crystal	space group	method	remark	energy of mixing ΔE_mix (reference states: Zr₃TiN and Zr₃VN, both in space group C2/m) [meV per atom]
Zr6TiVN2	Cm	DFT (r2SCAN)	doubtful: the cell and its end members may not have kept one structure	7.167